Simulation summary

[DD-r2SCANH with spin-orbit coupling] Cs2TlP7 in Cm: calculated band gap = 2.66 eV
[HSE06] Ge2ON2 in Cmc2_1: calculated band gap = 4.43 eV
[HSE06] BiO2 in F-43m: calculated band gap = 0.49 eV [expt.: BiO2 (monoclinic, C2/c): optical gap = 2.0 eV (powder, UV-Vis diffuse reflectance)]
[r²SCAN] Mg6MnS8 in Fm-3m: calculated band gap = 0.99 eV
[DD-r2SCANH with spin-orbit coupling] CdGeAs2 (cadmium germanium arsenide) in Pna2_1: calculated band gap = 0.57 eV [expt.: CdGeAs2 (chalcopyrite, I-42d): band gap = 0.53 eV (298 K)]
[GW (G₀W₀@r2SCAN)] Li2SiS3 in Cmc2_1: calculated band gap = 5.15 eV
[r²SCAN] VBO4 in I-4: calculated band gap = 3.30 eV
[HSE06] Ag2CdSiTe4 in I-42m: calculated band gap = 1.11 eV
[HSE06] PtGeSe in P2_13: calculated band gap = 1.13 eV
[HSE06] SrCaZr2O6 in Pmc2_1: calculated band gap = 5.49 eV
[r²SCAN] BeZnSnGeAs4 in I-4: calculated band gap = 1.03 eV
[HSE06] RhSCl in P-3m1: calculated band gap = 1.29 eV
[HSE06] SrCaLuInTe4 in P2/m: calculated band gap = 1.32 eV
[G0W0 with spin-orbit coupling] 2H-molybdenum diselenide: calculated band gap = 1.30 eV [expt.: band gap = 1.1 eV (2H, indirect)]
[HSE06] CaSn4Se5 in I4/m: calculated band gap = 0.57 eV
[HSE06] TiTaIrPtGe2 in Pmm2: calculated band gap = 1.33 eV
[r2SCAN+rVV10] Ti3Fe5ZnSn3 in P3m1: calculated band gap = 0.00 eV
[r²SCAN] PbO2 (lead dioxide) in I4/m: calculated band gap = 0.70 eV [expt.: PbO2 (β, P42/mnm): optical gap = 1.7 eV]
[HSE06] InAl2BiSb2 in P3m1 (remark: without spin-orbit coupling): calculated band gap = 0.44 eV
[HSE06] AgCuSiTe3 in Cc: calculated band gap = 1.22 eV
[GW (G₀W₀@r2SCAN)] CsMg6Al5Te14 in P1: calculated band gap = 3.76 eV
[r²SCAN] Ag6GeO4(SO4) in I4_1/amd: calculated band gap = 0.00 eV
[HSE06] TiV6O17 in C2/m: calculated band gap = 3.60 eV
[HSE06] rutile-type iridium oxide: calculated band gap = 0.00 eV [expt.: band gap = 0 eV (rutile, metallic, no gap)]
[r²SCAN] Cr2TiO5 in C2/c: calculated band gap = 1.54 eV
[HSE06+D3] Zn2Sn3Te5 in R3m: calculated band gap = 0.55 eV
[DD-RSH-CAM with spin-orbit coupling] BeSiAs2 in Pmc2_1: calculated band gap = 1.15 eV
[HSE06] Ge3SiH4 in P3m1: calculated band gap = 2.10 eV
[HSE06] ScAlO3 (scandium aluminate) in P6_3/mmc: calculated band gap = 5.93 eV
[DD-r2SCANH with spin-orbit coupling] YAl7N8 in Cm: calculated band gap = 5.37 eV
[HSE06] Be6Si4CO12 in I-43m: calculated band gap = 7.54 eV
[G0W0 with spin-orbit coupling] Li6Zn2Ta5Sb5O30 in P1: calculated band gap = 5.38 eV